At the DFT-r2SCAN level, a substitutional niobium atom in hcp In (P6_3/mmc) (1 in 36) (remark: doubtful: it includes the strain energy of another functional's geometry) shows a substitution energy of 1.30 eV.
According to PET-MAD-S 1.6+D3(BJ) (machine-learned potential), Br substituting for S in MoSSe (R3m) (under -3% of biaxial strain in the (0001) plane (on the ordered crystal's own axes), 1 in 12) has a substitution energy of 1.02 eV.
According to PET-OMat-S (machine-learned potential), substitutional bromine on the selenium site in PtSeTe (P3m1) (1 in 9) (remark: doubtful: it includes the strain energy of another functional's geometry) has a substitution energy of 0.26 eV.
At the DFT-PBE level, substitutional tellurium on the selenium site in kieserite-type MgH2SeO5 (1 in 4) (remark: doubtful) shows a substitution energy of -0.15 eV.
According to PET-OMat-S (machine-learned potential), substitutional gold on the zinc site in BeZnO2 (I-42d) (1 in 10) has a substitution energy of 4.48 eV.
According to DFT-PBE, substitutional scandium on the zirconium site in Hf2ZrTiO8 (I-42m) (1 in 4) has a substitution energy of 2.56 eV.
According to rev-vdW-DF2, substitutional arsenic on the sulfur site (site 2 of 3) in WMoS3Te (P3m1) (1 in 12) has a substitution energy of 1.57 eV.
At the vdW-DF-C09 level, B substituting for C in TiTaC2 (R-3m) (1 in 14) (remark: doubtful: it includes the strain energy of another functional's geometry) shows a substitution energy of 0.50 eV.
At the DFT-PBE level, substitutional germanium on the phosphorus site in InAlPSb (Pmm2) (1 in 8) (remark: doubtful: it includes the strain energy of another functional's geometry) shows a substitution energy of 1.11 eV.
According to DFT-PBEsol, substitutional niobium on the tantalum site (site 1 of 2) in Ta3Mo2C5 (C2/m) (1 in 9) (remark: doubtful: the cells may differ in a second way, such as a distortion that only some of them made, so their differences needn't come from the stated change) has a substitution energy of 0.00 eV.
According to PW91, substitutional indium on the silicon site in β-Si3N4 (1 in 12) (remark: doubtful: it includes the strain energy of another functional's geometry) has a substitution energy of 5.79 eV.
According to DFT-PBE, substitutional chlorine on the oxygen site in rutile RuO2 (1 in 16) (remark: doubtful: it includes the strain energy of another functional's geometry) has a substitution energy of 2.37 eV.
According to SevenNet-0+D3(BJ) (machine-learned potential), substitutional gallium on the carbon site in NaYC2O6 (C2) (1 in 6) has a substitution energy of 2.41 eV.
At the PET-MAD-S 1.6 (machine-learned potential) level, substitutional gallium on the germanium site in Li4Ag2ZnGe (R3m) (1 in 4) shows a substitution energy of 0.18 eV.
According to PET-OMat-S+D3(BJ) (machine-learned potential), substitutional germanium on the antimony site in Al4PAs2Sb (Pm) (1 in 4) has a substitution energy of 0.53 eV.
At the DFT-r2SCAN level, a substitutional gold atom in bcc Ta (1 in 32) (remark: doubtful: it includes the strain energy of another functional's geometry) shows a substitution energy of -0.37 eV.